Relaxed structures from a DFT study of Mn on B's site in free-standing monolayer h-BN

They can include metastable forms and reference structures, such as a clean host or a free molecule. Learned potentials proposed many of the starting structures, and made any amorphous part.

A slab (B80MnN81, charge +1, net moment 3 μB), relaxed in HSE06:
162
Lattice="22.4557 0 0 -11.2278 19.4472 0 0 0 16" pbc="T T F"
B 12.474 4.323 7.238
N 12.475 5.762 7.206
N 14.969 5.761 7.205
B 11.228 6.482 7.219
B 13.721 6.482 7.188
B 16.215 6.483 7.205
N -3.744 7.922 7.216
N 11.227 7.922 7.21
N 13.722 7.922 7.169
N 16.217 7.921 7.172
B -2.497 8.644 7.235
B 9.98 8.641 7.245
B 12.474 8.641 7.19
B 14.968 8.642 7.165
B 17.463 8.643 7.182
N -4.992 10.083 7.175
N -2.496 10.083 7.218
N 12.474 10.083 7.208
N 14.969 10.083 7.171
B -3.744 10.803 7.199
B -1.249 10.804 7.248
B 13.721 10.801 7.205
B 16.217 10.802 7.18
N -6.239 12.244 7.211
N -3.744 12.244 7.214
B -4.991 12.963 7.229
B -2.496 12.964 7.244
B 9.982 0.002 7.322
B 12.472 0.001 7.324
N 9.98 1.442 7.312
N 12.475 1.441 7.301
N 14.969 1.441 7.347
B 8.736 2.164 7.332
B 11.228 2.163 7.29
B 13.719 2.163 7.299
N 8.734 3.602 7.315
N 11.228 3.602 7.263
N 13.722 3.601 7.257
N 16.216 3.601 7.316
B 7.49 4.325 7.343
B 9.982 4.323 7.274
B 14.966 4.323 7.254
B 17.458 4.325 7.333
N -2.499 5.765 7.34
N 7.487 5.763 7.321
N 9.981 5.762 7.253
N 17.464 5.76 7.257
B -1.251 6.488 7.344
B 6.242 6.484 7.341
B 8.735 6.483 7.279
B 18.707 6.486 7.265
N -1.249 7.922 7.284
N 1.248 7.923 7.336
N 3.744 7.924 7.348
N 6.239 7.923 7.325
N 8.733 7.923 7.271
B -0.001 8.645 7.297
B 2.497 8.645 7.334
B 4.993 8.644 7.334
B 7.487 8.642 7.301
N -0.001 10.083 7.277
N 2.495 10.083 7.32
N 4.99 10.083 7.332
N 7.485 10.083 7.312
N 9.98 10.083 7.265
B 1.247 10.804 7.299
B 3.742 10.803 7.33
B 6.237 10.801 7.333
B 8.733 10.799 7.308
B 11.227 10.799 7.259
N -1.249 12.244 7.254
N 1.246 12.244 7.303
N 3.742 12.243 7.34
N 11.227 12.243 7.321
N 13.72 12.244 7.255
B -0.001 12.964 7.285
B 2.493 12.963 7.329
B 12.474 12.956 7.333
B 14.971 12.958 7.26
N -7.485 14.401 7.332
N -4.992 14.405 7.273
N -2.497 14.405 7.269
N -0.001 14.405 7.3
N 2.494 14.405 7.343
B -6.235 15.12 7.333
B -3.742 15.124 7.286
B -1.248 15.125 7.292
B 1.245 15.125 7.327
N -3.743 16.566 7.322
N -1.248 16.566 7.31
N 1.246 16.566 7.336
B -2.493 17.287 7.321
B -0.001 17.287 7.322
N -2.494 18.728 7.335
N -0.001 18.727 7.321
B 7.493 0.003 7.369
B 14.961 0.002 7.378
N 7.487 1.442 7.374
B 6.247 2.166 7.424
B 16.209 2.165 7.377
N 6.241 3.603 7.402
N 18.709 3.602 7.444
B 4.999 4.327 7.43
B 19.946 4.337 7.448
N -0.001 5.765 7.416
N 2.499 5.767 7.42
N 4.993 5.763 7.384
B 1.25 6.489 7.389
B 3.749 6.488 7.382
N 6.236 12.242 7.359
N 8.732 12.242 7.355
B 4.988 12.961 7.364
B 7.482 12.956 7.384
B 9.98 12.955 7.383
N 4.988 14.403 7.393
N 7.481 14.399 7.443
N 12.474 14.401 7.441
B 3.738 15.123 7.377
B 6.231 15.118 7.442
B 13.729 15.105 7.441
N -6.236 16.564 7.403
N 3.74 16.565 7.392
B -4.983 17.286 7.375
B 2.49 17.286 7.36
B 4.98 17.284 7.441
N -4.985 18.728 7.407
N 2.492 18.727 7.352
N 4.983 18.727 7.439
B 5.012 0.004 7.498
B 17.442 0.004 7.513
N 4.994 1.443 7.508
N 17.461 1.443 7.483
N 3.747 3.604 7.514
B -0.001 4.341 7.538
B 2.51 4.339 7.508
N 9.98 14.4 7.486
B 8.725 15.103 7.515
N 6.232 16.563 7.489
B -7.469 17.276 7.528
B 3.76 2.171 7.587
B 18.695 2.171 7.551
N -1.257 3.62 7.581
N 1.255 3.621 7.605
B 11.228 15.105 7.55
N -8.722 16.549 7.573
N 8.719 16.548 7.63
B 7.467 17.276 7.589
N -7.465 18.724 7.597
N 7.463 18.724 7.63
N 19.95 1.447 7.75
N 11.228 16.553 7.748
B 2.557 0.005 7.8
B 19.899 0.008 7.813
N 2.504 1.445 7.762
B 1.283 2.211 7.804
B 21.17 2.212 7.792
B 9.956 17.229 7.812
B 12.501 17.228 7.787
N -0.002 1.586 8.089
N -9.855 18.652 8.085
N 9.857 18.656 8.101
Mn 0.006 0.002 8.835

A slab (B80MnN81, net moment 4 μB), relaxed in HSE06:
162
Lattice="22.4557 0 0 -11.2278 19.4472 0 0 0 16" pbc="T T F"
N -2.496 10.087 7.031
N 0 10.089 7.015
N 2.496 10.087 7.021
N 4.99 10.083 7.048
B -3.744 10.806 7.047
B -1.248 10.808 7.019
B 1.248 10.808 7.014
B 3.743 10.806 7.033
N -1.249 12.249 7.024
N 1.248 12.249 7.018
N 3.743 12.247 7.043
B -0.001 12.969 7.032
B 2.496 12.969 7.043
B 8.732 6.477 7.15
B 11.229 6.477 7.149
N -3.743 7.925 7.098
N -1.248 7.929 7.082
N 1.248 7.929 7.077
N 3.744 7.926 7.084
N 6.237 7.919 7.102
N 8.732 7.918 7.117
N 11.228 7.917 7.126
N 13.724 7.917 7.125
N 16.22 7.919 7.116
B -4.99 8.643 7.089
B -2.496 8.647 7.065
B 0 8.648 7.053
B 2.496 8.647 7.055
B 4.991 8.643 7.074
B 7.485 8.638 7.098
B 9.98 8.637 7.118
B 12.476 8.637 7.123
B 14.972 8.638 7.11
N -4.991 10.084 7.064
N 7.485 10.079 7.087
N 9.98 10.077 7.122
N 12.476 10.077 7.127
N 14.971 10.08 7.1
B -6.238 10.802 7.088
B 6.238 10.801 7.072
B 8.733 10.798 7.118
B 11.228 10.797 7.146
B 13.723 10.798 7.129
N -6.238 12.242 7.11
N -3.744 12.248 7.057
N 6.237 12.241 7.092
B -4.992 12.966 7.103
B -2.497 12.969 7.053
B 4.991 12.966 7.086
N -2.498 14.41 7.088
N -0.001 14.41 7.063
N 2.496 14.409 7.078
N 4.991 14.406 7.134
B -3.745 15.129 7.144
B -1.249 15.129 7.093
B 1.248 15.129 7.088
B 3.744 15.128 7.13
N -1.25 16.57 7.136
N 1.248 16.569 7.131
B 0 17.289 7.149
B 9.978 0 7.208
B 12.477 0 7.207
N 9.978 1.44 7.221
N 12.479 1.44 7.222
B 8.728 2.159 7.246
B 11.229 2.159 7.213
B 13.729 2.159 7.249
N 8.73 3.599 7.226
N 11.229 3.599 7.201
N 13.727 3.598 7.231
B 7.482 4.318 7.235
B 9.979 4.318 7.194
B 12.478 4.317 7.197
B 14.976 4.318 7.244
N -2.497 5.773 7.229
N 0 5.779 7.243
N 2.499 5.774 7.217
N 4.988 5.76 7.204
N 7.484 5.758 7.179
N 9.98 5.758 7.163
N 12.477 5.757 7.167
N 14.974 5.758 7.19
N 17.469 5.758 7.219
B -3.743 6.486 7.177
B -1.248 6.491 7.179
B 1.249 6.492 7.173
B 3.745 6.487 7.163
B 6.236 6.478 7.158
B 13.726 6.477 7.158
B 16.222 6.478 7.171
N 8.733 12.238 7.158
N 11.228 12.236 7.202
N 13.723 12.239 7.17
B 7.483 12.957 7.154
B 9.98 12.955 7.232
B 12.475 12.956 7.238
B 14.971 12.958 7.171
N -7.483 14.396 7.244
N -4.993 14.407 7.152
N 7.481 14.394 7.226
B -6.239 15.125 7.238
B 6.238 15.124 7.22
N -3.747 16.569 7.197
N 3.745 16.568 7.185
B -2.498 17.289 7.184
B 2.497 17.288 7.177
N -2.499 18.729 7.221
N 0 18.728 7.184
N 2.499 18.728 7.217
B 7.481 0.001 7.284
B 14.975 0 7.281
N 7.478 1.441 7.296
N 14.979 1.44 7.299
N 6.234 3.6 7.307
N 16.224 3.599 7.318
B 4.985 4.32 7.312
B 17.473 4.318 7.325
N -6.241 16.566 7.324
N 6.238 16.564 7.309
B -4.994 17.288 7.286
B 4.992 17.287 7.274
N -4.995 18.729 7.338
N 4.995 18.727 7.331
B 6.228 2.161 7.358
B 16.23 2.159 7.364
N 3.739 3.605 7.435
N 18.719 3.602 7.448
B -2.498 4.341 7.396
B 2.5 4.344 7.385
B 0.001 4.353 7.447
N 9.979 14.391 7.35
N 12.475 14.392 7.357
B 8.725 15.102 7.353
B 13.728 15.105 7.367
B 4.989 0.002 7.463
B 17.467 0 7.461
N 4.979 1.443 7.477
N 17.479 1.441 7.483
N -1.255 3.647 7.543
N 1.259 3.651 7.536
B 11.227 15.107 7.469
N -8.721 16.534 7.519
N 8.716 16.529 7.507
B -7.484 17.281 7.48
B 7.481 17.278 7.469
B 3.727 2.165 7.582
B 18.732 2.161 7.592
N -7.481 18.726 7.58
N 7.479 18.723 7.575
N 11.225 16.529 7.719
N 2.484 1.458 7.842
B 9.945 17.218 7.79
B 12.501 17.224 7.787
N 19.977 1.452 7.851
B -1.24 2.256 7.932
B 1.247 2.262 7.927
B -8.711 19.445 7.851
B 8.71 19.436 7.859
N -9.859 18.609 8.126
N 9.849 18.595 8.144
N 0.007 1.731 8.369
Mn 11.228 19.413 8.986

A slab (B80MnN81, net moment 4 μB), relaxed in HSE06:
162
Lattice="22.4557 0 0 -11.2278 19.4472 0 0 0 16" pbc="T T F"
N 1.248 7.928 7.048
B -2.496 8.645 7.046
B 0 8.647 7.025
B 2.496 8.646 7.025
B 4.991 8.642 7.049
N -2.497 10.087 7.01
N -0.001 10.088 6.986
N 2.496 10.087 6.989
N 4.991 10.083 7.021
B -3.744 10.806 7.034
B -1.249 10.808 6.998
B 1.248 10.807 6.987
B 3.743 10.806 7.007
N -1.249 12.249 7.012
N 1.247 12.249 7.002
N 3.743 12.247 7.027
B -0.001 12.969 7.026
B 2.496 12.969 7.035
B 3.745 6.486 7.148
N -3.744 7.924 7.087
N -1.249 7.927 7.06
N 3.744 7.925 7.057
N 6.237 7.919 7.083
N 8.732 7.918 7.111
N 11.228 7.917 7.13
N 13.724 7.917 7.132
N 16.219 7.918 7.116
B -4.991 8.642 7.081
B 7.485 8.638 7.083
B 9.98 8.637 7.114
B 12.476 8.637 7.125
B 14.972 8.638 7.111
N -4.991 10.083 7.054
N 7.485 10.08 7.069
N 9.98 10.078 7.114
N 12.476 10.078 7.125
N 14.971 10.08 7.098
B -6.238 10.802 7.084
B 6.238 10.801 7.053
B 8.733 10.799 7.108
B 11.228 10.797 7.143
B 13.723 10.799 7.128
N -6.238 12.242 7.112
N -3.745 12.248 7.052
N 6.237 12.242 7.082
B -4.992 12.967 7.108
B -2.497 12.969 7.052
B 4.991 12.966 7.08
N -2.498 14.409 7.103
N -0.001 14.41 7.075
N 2.496 14.409 7.088
N 4.991 14.407 7.145
B -1.249 15.129 7.116
B 1.248 15.129 7.11
N 11.229 3.599 7.248
B 9.98 4.318 7.23
B 12.478 4.318 7.238
N -2.497 5.771 7.227
N 0 5.777 7.233
N 2.499 5.773 7.205
N 4.988 5.759 7.199
N 7.484 5.758 7.186
N 9.98 5.758 7.183
N 12.477 5.758 7.193
N 14.974 5.758 7.212
N 17.469 5.758 7.23
B -3.743 6.485 7.176
B -1.249 6.49 7.167
B 1.249 6.49 7.156
B 6.236 6.478 7.152
B 8.732 6.477 7.157
B 11.229 6.477 7.165
B 13.726 6.477 7.176
B 16.222 6.477 7.182
N 8.733 12.239 7.155
N 11.228 12.237 7.205
N 13.723 12.239 7.175
B 7.483 12.957 7.154
B 9.98 12.956 7.237
B 12.475 12.957 7.247
B 14.971 12.959 7.18
N -4.993 14.407 7.17
N 7.481 14.394 7.239
B -3.745 15.129 7.168
B 3.744 15.128 7.15
B 6.237 15.124 7.24
N -3.746 16.569 7.235
N -1.249 16.569 7.176
N 1.248 16.569 7.172
N 3.745 16.568 7.222
B -2.498 17.288 7.229
B 0 17.288 7.197
B 2.497 17.288 7.222
N 0 18.728 7.244
B 7.481 0.001 7.335
B 9.979 0 7.267
B 12.477 0 7.268
B 14.974 0 7.336
N 7.479 1.441 7.344
N 9.978 1.44 7.28
N 12.478 1.44 7.284
B 8.728 2.159 7.295
B 11.229 2.159 7.27
B 13.729 2.159 7.305
N 6.234 3.601 7.331
N 8.731 3.599 7.264
N 13.727 3.599 7.278
B 4.985 4.32 7.322
B 7.482 4.319 7.258
B 14.976 4.318 7.279
B 17.473 4.318 7.348
N -7.483 14.397 7.263
B -6.239 15.125 7.262
N 6.238 16.563 7.342
B -4.993 17.288 7.326
B 4.992 17.287 7.314
N -2.498 18.728 7.276
N 2.498 18.728 7.275
N 14.979 1.44 7.354
B 6.228 2.161 7.394
B 16.23 2.16 7.409
N 3.739 3.605 7.447
N 16.224 3.599 7.354
B -2.497 4.341 7.406
B 2.5 4.344 7.387
N 9.979 14.391 7.366
N 12.475 14.392 7.376
B 8.725 15.102 7.374
B 13.728 15.106 7.391
N -6.241 16.566 7.358
N -4.994 18.728 7.383
N 4.994 18.727 7.38
B 4.989 0.002 7.502
B 17.466 0 7.504
N 4.98 1.444 7.511
N 17.478 1.442 7.524
N 18.719 3.602 7.47
N 1.259 3.651 7.545
B 0.001 4.352 7.45
B 11.226 15.107 7.492
N 8.715 16.529 7.539
B -7.484 17.281 7.514
B 7.48 17.277 7.504
B 3.728 2.166 7.606
B 18.733 2.161 7.623
N -1.255 3.647 7.555
N -8.721 16.534 7.551
N -7.48 18.726 7.616
N 7.478 18.722 7.614
N 11.225 16.529 7.75
B 9.945 17.217 7.823
B 12.501 17.224 7.819
B 2.517 -0.001 7.882
N 2.484 1.46 7.867
N 19.978 1.453 7.88
B 1.247 2.264 7.946
B 8.71 19.436 7.893
B -1.239 2.258 7.953
N -9.859 18.61 8.158
N 9.849 18.594 8.179
N 0.009 1.734 8.391
Mn 11.229 19.418 9.014

A slab (B80MnN81, charge -1, net moment 5 μB), relaxed in HSE06:
162
Lattice="22.4557 0 0 -11.2278 19.4472 0 0 0 16" pbc="T T F"
B 1.247 10.802 6.849
N -1.248 12.244 6.847
N 1.248 12.244 6.826
B 0 12.965 6.831
B 2.496 12.965 6.838
N 0 14.406 6.829
N 2.496 14.406 6.844
B 1.249 15.126 6.841
B 9.978 -0.001 6.938
B 12.477 0 6.938
N 1.247 7.922 6.945
N 3.742 7.922 6.945
B -0.001 8.639 6.923
B 2.493 8.64 6.914
B 4.988 8.641 6.933
N -2.496 10.083 6.906
N -0.001 10.083 6.868
N 2.495 10.083 6.864
N 4.99 10.083 6.901
B -3.743 10.803 6.923
B -1.248 10.802 6.871
B 3.743 10.803 6.87
B 6.238 10.805 6.934
N -3.743 12.244 6.909
N 3.743 12.245 6.857
N 6.238 12.244 6.943
B -2.497 12.965 6.874
B 4.992 12.967 6.905
N -2.496 14.405 6.875
N 4.991 14.406 6.928
B -3.746 15.127 6.931
B -1.249 15.126 6.854
B 3.746 15.128 6.897
N -1.248 16.566 6.87
N 1.248 16.567 6.861
N 3.743 16.567 6.93
B -2.499 17.287 6.921
B 0 17.287 6.875
B 2.498 17.287 6.908
N 0 18.727 6.905
N 2.495 18.727 6.947
B 7.481 -0.002 7.033
B 14.974 -0.001 7.035
N 9.978 1.44 6.967
N 12.477 1.44 6.972
B 8.725 2.158 7.013
B 11.227 2.159 6.974
B 13.729 2.158 7.028
N 8.73 3.6 7.02
N 11.227 3.6 6.993
N 13.725 3.6 7.043
B 9.977 4.319 7.002
B 12.477 4.319 7.017
N 7.482 5.76 7.018
N 9.979 5.761 7.003
N 12.475 5.761 7.021
B 1.245 6.478 7.049
B 3.739 6.479 7.027
B 6.231 6.477 7.01
B 8.729 6.481 7.002
B 11.227 6.482 7.012
B 13.725 6.481 7.036
N -3.744 7.923 6.997
N -1.248 7.922 6.967
N 6.236 7.921 6.963
N 8.732 7.923 6.992
N 11.227 7.923 7.021
N 13.723 7.923 7.03
N 16.218 7.921 7.021
B -4.99 8.642 6.992
B -2.495 8.64 6.954
B 7.483 8.644 6.972
B 9.979 8.646 7.016
B 12.475 8.646 7.036
B 14.971 8.643 7.023
N -4.991 10.083 6.962
N 7.486 10.085 6.969
N 9.98 10.086 7.042
N 14.969 10.085 7.021
B -6.239 10.805 6.993
B 8.734 10.811 7.026
N -6.238 12.243 7
B -4.992 12.966 6.958
B 7.486 12.968 7.032
N -4.991 14.405 6.974
B 6.241 15.129 7.037
N -3.744 16.566 6.953
B 4.994 17.287 7.039
N -2.496 18.727 6.951
N 7.48 1.44 7.061
N 14.975 1.44 7.076
N 6.234 3.599 7.129
B 7.478 4.317 7.053
B 14.976 4.317 7.088
N -2.498 5.767 7.122
N -0.001 5.766 7.123
N 2.496 5.766 7.089
N 4.987 5.758 7.058
N 14.971 5.76 7.062
N 17.467 5.758 7.107
B -3.741 6.48 7.073
B -1.247 6.479 7.067
B 16.222 6.478 7.062
N 12.474 10.085 7.062
B 11.227 10.811 7.087
B 13.721 10.81 7.062
N 8.734 12.248 7.073
N 13.72 12.248 7.107
B -7.486 12.967 7.075
N -7.483 14.4 7.124
N 7.482 14.401 7.089
B -6.241 15.128 7.072
N -6.235 16.564 7.128
N 6.234 16.564 7.107
B -4.995 17.287 7.055
N -4.986 18.726 7.095
N 4.985 18.727 7.092
B 6.223 2.156 7.161
B 16.231 2.156 7.184
N 16.22 3.599 7.164
B 4.978 4.312 7.159
B 17.475 4.312 7.198
N 11.227 12.247 7.163
B 9.982 12.978 7.181
B 12.472 12.978 7.197
N 4.986 1.44 7.298
N 17.468 1.44 7.317
N 3.74 3.598 7.297
N 18.714 3.598 7.328
B -2.495 4.326 7.285
B -0.001 4.326 7.327
B 2.493 4.326 7.26
N 9.981 14.407 7.314
N 12.473 14.407 7.325
B -8.729 15.123 7.284
B 8.727 15.124 7.266
B -7.482 17.284 7.327
B 7.48 17.284 7.32
B -6.235 19.443 7.262
B 6.234 19.443 7.269
N -1.26 3.631 7.427
N 1.259 3.631 7.415
N -8.714 16.54 7.424
N 8.712 16.54 7.418
N -7.454 18.723 7.415
N 7.452 18.722 7.42
B 3.721 2.149 7.452
B 18.733 2.148 7.475
B 11.226 15.149 7.47
N 2.503 1.446 7.761
N 19.952 1.444 7.778
B -1.238 2.224 7.841
B 1.239 2.224 7.831
N 11.226 16.556 7.771
B -9.923 17.263 7.832
B 9.919 17.261 7.836
B -8.684 19.409 7.825
B 8.68 19.406 7.84
N -9.756 18.599 8.239
N 0.002 1.705 8.255
N 9.749 18.593 8.258
Mn 0.001 -0.002 9.174

A slab (B80MnN81, charge +1, net moment 3 μB), relaxed in rev-vdW-DF2:
162
Lattice="22.5838 0 0 -11.2919 19.5581 0 0 0 16" pbc="T T F"
N -1.255 12.314 7.148
N 1.255 12.314 7.148
N 11.292 3.623 7.243
B 10.039 4.348 7.237
B 12.545 4.348 7.236
N 7.529 5.795 7.24
N 10.038 5.795 7.206
N 12.546 5.795 7.206
N 15.055 5.795 7.239
B 6.277 6.521 7.241
B 8.784 6.52 7.205
B 11.292 6.519 7.192
B 13.799 6.52 7.204
B 16.307 6.521 7.24
N -3.765 7.968 7.219
N -1.255 7.967 7.242
N 1.255 7.967 7.242
N 3.766 7.968 7.22
N 6.274 7.967 7.197
N 8.783 7.968 7.182
N 11.292 7.968 7.178
N 13.801 7.968 7.182
N 16.309 7.967 7.196
B -2.511 8.693 7.205
B 0 8.694 7.213
B 2.511 8.693 7.205
B 5.021 8.693 7.191
B 7.53 8.692 7.184
B 10.038 8.691 7.182
B 12.546 8.691 7.183
B 15.054 8.692 7.183
B 17.563 8.693 7.191
N -5.02 10.141 7.172
N -2.51 10.14 7.165
N 0 10.139 7.165
N 2.51 10.14 7.165
N 5.02 10.141 7.172
N 7.529 10.141 7.187
N 10.038 10.141 7.203
N 12.546 10.141 7.203
N 15.055 10.141 7.187
B -6.274 10.863 7.188
B -3.765 10.865 7.166
B -1.255 10.865 7.156
B 1.255 10.865 7.156
B 3.765 10.865 7.166
B 6.274 10.863 7.188
B 8.783 10.862 7.217
B 11.292 10.861 7.232
B 13.801 10.862 7.217
N -6.274 12.313 7.22
N -3.765 12.314 7.173
N 3.765 12.314 7.173
N 6.274 12.313 7.22
B -5.018 13.037 7.216
B -2.509 13.039 7.168
B 0 13.039 7.152
B 2.509 13.038 7.168
B 5.018 13.037 7.216
N -2.51 14.488 7.195
N 0 14.488 7.17
N 2.51 14.488 7.195
B -1.254 15.212 7.194
B 1.254 15.212 7.195
N -1.255 16.662 7.227
N 1.255 16.662 7.227
B 0 17.386 7.235
B 10.039 0.002 7.276
B 12.544 0.002 7.275
N 10.038 1.45 7.277
N 12.546 1.45 7.277
N 15.054 1.451 7.35
B 8.786 2.176 7.298
B 11.292 2.175 7.263
B 13.798 2.176 7.297
N 8.783 3.623 7.272
N 13.8 3.623 7.272
B 7.533 4.349 7.287
B 15.051 4.349 7.286
N 5.021 5.795 7.3
N 17.563 5.795 7.299
B -1.258 6.526 7.333
B 1.258 6.526 7.334
B 3.77 6.524 7.29
B 18.814 6.524 7.289
N 8.784 12.313 7.276
N 11.292 12.313 7.305
N 13.8 12.313 7.276
B 7.526 13.031 7.283
B 10.037 13.029 7.345
B 12.547 13.029 7.345
B 15.057 13.031 7.283
N -5.019 14.487 7.266
N 5.019 14.487 7.266
B -3.762 15.211 7.25
B 3.762 15.211 7.25
N -3.764 16.661 7.295
N 3.764 16.661 7.295
B -2.506 17.386 7.271
B 2.506 17.386 7.271
N -2.508 18.835 7.296
N 0 18.835 7.259
N 2.508 18.835 7.296
B 7.537 0.003 7.351
B 15.047 0.003 7.35
N 7.53 1.451 7.351
B 6.282 2.178 7.403
B 16.301 2.178 7.402
N 6.276 3.624 7.359
N 16.308 3.623 7.358
B 5.027 4.352 7.38
B 17.557 4.352 7.378
N -2.513 5.799 7.363
N 0 5.798 7.401
N 2.513 5.799 7.363
N -7.526 14.482 7.366
N 7.526 14.482 7.365
B -6.269 15.206 7.353
B 6.269 15.206 7.353
N -6.27 16.658 7.43
N 6.27 16.658 7.43
B -5.01 17.384 7.379
B 5.01 17.384 7.378
N -5.012 18.834 7.411
N 5.012 18.834 7.411
B 5.042 0.004 7.514
B 17.542 0.004 7.513
N 5.024 1.452 7.508
N 17.56 1.452 7.507
N 3.769 3.625 7.49
N 18.815 3.625 7.489
B 0 4.368 7.549
B 2.524 4.364 7.485
B 20.059 4.364 7.484
N 10.037 14.482 7.466
N 12.547 14.482 7.466
B 8.775 15.19 7.479
B 13.809 15.19 7.479
B 3.782 2.184 7.586
B 18.802 2.184 7.585
N -1.264 3.643 7.614
N 1.264 3.643 7.614
B 11.292 15.191 7.559
N -8.769 16.642 7.617
N 8.769 16.642 7.616
B -7.51 17.374 7.567
B 7.51 17.374 7.566
N -7.505 18.831 7.631
N 7.505 18.831 7.63
B 2.571 0.006 7.827
B 20.013 0.006 7.826
N 2.52 1.455 7.776
N 20.064 1.456 7.776
B 1.291 2.225 7.821
B 21.293 2.225 7.821
N 11.292 16.646 7.764
B 10.012 17.327 7.818
B 12.572 17.327 7.818
N 0 1.591 8.101
N -9.916 18.762 8.102
N 9.916 18.762 8.101
Mn 0 0.001 8.852

A slab (B80MnN81, net moment 4 μB), relaxed in rev-vdW-DF2:
162
Lattice="22.5838 0 0 -11.2919 19.5581 0 0 0 16" pbc="T T F"
B 7.534 0.002 7.133
B 10.039 0.001 7.078
B 12.546 0 7.102
N 12.55 1.449 7.131
N 7.533 1.451 7.126
N 10.041 1.45 7.089
B 8.787 2.175 7.103
B 11.296 2.174 7.118
N 8.787 3.624 7.109
N 11.296 3.623 7.144
B 7.534 4.349 7.119
B 10.042 4.349 7.131
N 5.023 5.798 7.13
N 7.532 5.798 7.111
B 3.768 6.524 7.138
B 6.277 6.522 7.107
B 8.787 6.522 7.133
N 3.765 7.97 7.098
N 6.276 7.971 7.095
N 8.786 7.971 7.148
B 2.508 8.691 7.109
B 5.02 8.694 7.086
B 7.531 8.695 7.123
N -0.003 10.139 7.138
N 2.507 10.139 7.082
N 5.018 10.141 7.078
N 7.53 10.143 7.137
B 1.251 10.863 7.096
B 3.762 10.864 7.071
B 6.273 10.865 7.108
N -1.258 12.312 7.131
N 1.251 12.312 7.075
N 3.761 12.312 7.065
N 6.271 12.312 7.122
B -0.004 13.037 7.09
B 2.506 13.036 7.062
B 5.016 13.036 7.094
N -2.513 14.486 7.131
N -0.004 14.485 7.072
N 2.505 14.485 7.059
N 5.013 14.483 7.112
B -1.258 15.21 7.089
B 1.251 15.21 7.059
B 3.759 15.209 7.088
N -3.766 16.66 7.15
N -1.258 16.66 7.074
N 1.251 16.659 7.059
N 3.758 16.658 7.11
B -2.511 17.385 7.1
B -0.002 17.384 7.063
B 2.505 17.384 7.09
N -2.507 18.834 7.09
N 0 18.834 7.07
N 2.506 18.833 7.117
B 15.051 -0.001 7.195
N 15.058 1.448 7.24
B 6.28 2.177 7.183
B 13.805 2.173 7.197
N 6.279 3.625 7.154
N 13.804 3.621 7.229
B 12.551 4.347 7.196
B 5.026 4.35 7.185
N 2.515 5.803 7.205
N 10.041 5.797 7.151
N 12.55 5.796 7.22
B 1.255 6.519 7.221
B 11.295 6.521 7.196
N -1.256 7.965 7.236
N 1.253 7.967 7.158
N 11.294 7.97 7.221
B -2.511 8.69 7.245
B -0.002 8.69 7.176
B 10.04 8.696 7.198
N -2.512 10.139 7.209
N 10.039 10.144 7.231
B -3.766 10.865 7.228
B -1.258 10.863 7.158
B 8.784 10.869 7.201
N -3.767 12.314 7.206
N 8.783 12.317 7.242
B -5.022 13.039 7.24
B -2.513 13.037 7.155
B 7.524 13.035 7.198
N -5.022 14.488 7.229
N 7.519 14.479 7.244
B -3.767 15.211 7.168
B 6.266 15.206 7.2
B -5.019 17.386 7.215
B 5.01 17.381 7.199
N -5.009 18.835 7.201
N 5.007 18.83 7.243
B 5.039 0.005 7.31
N 5.03 1.454 7.291
B 16.314 2.169 7.345
N 3.774 3.629 7.292
B 15.059 4.344 7.29
B 2.524 4.361 7.312
N 0.001 5.794 7.311
N 15.058 5.793 7.294
B -3.763 6.516 7.335
B -1.255 6.517 7.303
B 13.804 6.519 7.263
B 16.313 6.516 7.316
N -3.764 7.965 7.289
N 13.802 7.969 7.275
N 16.311 7.966 7.3
B -5.019 8.691 7.286
B 12.548 8.695 7.263
B 15.056 8.693 7.292
N -5.02 10.14 7.267
N 12.546 10.144 7.294
N 15.055 10.143 7.299
B -6.275 10.866 7.285
B 11.292 10.869 7.291
B 13.8 10.869 7.314
N -6.276 12.316 7.285
N 13.797 12.319 7.349
B -7.531 13.041 7.331
B 10.035 13.043 7.344
B -6.276 15.213 7.297
N -6.274 16.662 7.306
N 6.259 16.652 7.261
B 3.779 2.182 7.398
N 16.313 3.618 7.352
B 17.569 4.338 7.398
B 0.004 4.351 7.448
N -2.509 5.791 7.363
N 17.568 5.789 7.353
N 11.29 12.318 7.351
B 12.542 13.046 7.395
N -7.531 14.49 7.357
N 10.032 14.489 7.45
B 8.767 15.198 7.399
B -7.522 17.386 7.445
B 6.254 19.551 7.4
N 17.565 1.444 7.451
N 1.275 3.649 7.464
N 18.823 3.612 7.492
B -2.51 4.345 7.469
N 12.539 14.495 7.488
B -8.785 15.212 7.465
N 8.748 16.63 7.539
B 7.502 17.37 7.452
N -7.494 18.838 7.463
N 7.485 18.819 7.54
N 2.54 1.466 7.637
B 18.825 2.159 7.584
N -1.255 3.627 7.558
B 11.282 15.224 7.581
N -8.778 16.658 7.554
B 2.576 0.009 7.72
B 1.296 2.227 7.721
N 20.07 1.431 7.817
B -1.259 2.192 7.816
N 11.274 16.665 7.814
B -10.023 17.371 7.812
B 9.96 17.343 7.902
B 8.708 19.512 7.903
N 0.047 1.608 8.063
N -9.876 18.795 8.06
N 9.81 18.702 8.318
Mn 0.042 0.023 8.941
